Task: estimate the r2SCAN meta-GGA result for Ce-doped α-Ga2O3 (R-3c) with 3.12% of the Ga sites substituted (1.3×10²¹ cm⁻³) (non-SOC calculation, ordered array of neutral impurities, host at its undoped r2SCAN lattice constants) (remark: not checked against measurements; dopant states pin the Fermi level, so the carrier count is an estimate; the valence band edge is ill-defined).
Answer: mean energy of the third-lowest majority-spin Ce f level in the conduction band (above the valence band edge) 5.89 eV, bottom of the third-lowest majority-spin Ce f level in the conduction band (above the valence band edge) 5.84 eV, top of the third-lowest majority-spin Ce f level in the conduction band (above the valence band edge) 5.97 eV, filling of the third-lowest majority-spin Ce f level in the conduction band 0.0 % and share on Ce of the third-lowest majority-spin Ce f level in the conduction band 89 %